DFT results

barium zinc americium sulfide BaZnAm2S5 in I4/mcm / DFT (r2SCAN) / J_s: 0.68 T / electron spin polarisation at ε_F: 100 %
V2Mo6Cr intermetallic in P-3m1 / DFT (r2SCAN) / ħω_p (intraband, unscreened): 6.49 eV / minimum unscreened ħω_p over polarizations: 6.27 eV / energy of the lowest plasmon mode: 11.10 eV / plasmonic figure of merit −ε′/ε″ at 633 nm: 0.02 / percentage of solar radiation absorbed by an opaque slab: 34 % / fraction of daylight transmitted by a 10-nm-thick film: 14 %
Cs3In5Ga4 intermetallic in I-4m2 / r²SCAN + SOC / magnitude of the valence-band spin splitting: 22 meV / CB spin splitting: 11 meV
hafnium zirconium iron arsenide Hf2ZrFe4As4 in Pm / DFT (r2SCAN) / magnitude of the Fe spin magnetic moment with spin-orbit coupling: 2.57 μ_B